DFT results

r2SCAN gives ScAgAu in I4mm, #107 (remark: metallic, and in good metals electrons carry most of the heat) an electronic thermal conductivity by Wiedemann Franz at 300 K of 73 W/(m K), a bulk over shear modulus of 2.48, a longitudinal sound speed of 4.10 km/s, a transverse sound speed of 2.10 km/s, a mean sound speed of 2.35 km/s, a Debye temperature of 265 K and a minimum lattice thermal conductivity of 0.66 W/(m K).
r2SCAN predicts that the 193Ir Mössbauer spectrum of UNpFeIr in F-43m, #216 has an isomer shift against Ir metal (Ir) of 1.46 mm/s and a quadrupole splitting (Ir) of 0.00 mm/s.
r2SCAN gives YW2Fe10 in Immm, #71 a mean Bader basin volume (Y) of 14.2 Å³, a mean Bader basin volume (W) of 16.8 Å³ and a mean Bader basin volume (Fe) of 13.0 Å³.
HSE06 predicts that CsUSe2 in P63/mmc, #194 has a calculated band gap of 0.67 eV.